DFT results

At the hybrid DFT (HSE06) level, Zr on Al's site next to Zr on Al's site in wurtzite AlN (space group P63mc) (charge -1, spin 1/2, about Cs symmetry, nucleus: Al with 4 N at 1.88 to 1.90 Å, 5.4 Å from the atom with the most spin, mean of 2 alike) shows a ²⁷Al nuclear quadrupole coupling constant (NQCC) of 1.75 MHz, an EFG asymmetry parameter η of 0.24, a N↑ − N↓ in the atom's Voronoi cell of 0.002 electrons, a s-orbital spin population in the atom's PAW sphere of 0.001 electrons and a p-projected spin magnetization within the atom's PAW sphere of 0.001 electrons.
According to DD-PBE0 on HSE06 geometries, Zr_{Al}-Zr_{Al} in alpha-aluminum(III) oxide (charge -1, spin 1/2, about Ci symmetry, nucleus: Al with 6 O at 1.85 to 2.00 Å, 3.55 Å from the atom with the most spin, mean of 2 alike) has a ²⁷Al nuclear quadrupole coupling constant (NQCC) of -4.49 MHz and a N↑ − N↓ in the atom's Voronoi cell of 0.001 electrons.